compound  system  theory  remark  total kinetic energy of the atoms remaining at the end of the 380 fs trajectory [eV]  increase in potential energy at the end of the 380 fs run [eV]  energy lost to the surrounding solid (modeled as damping) by the end of the simulation at 380 fs [eV]
graphite(0001)  one impact of a neutral 48 eV Ar atom, incident along the normal, aimed at a point 0.1 Å from the highest C atom, on a line that passes 0.10 Å from C at the top and 1.36 Å from C at the top, slab at 0 K  r2SCAN molecular dynamics  the whole top sheet rose, which only so small a cell allows; one trajectory, not a mean  11.59  14.10  16.87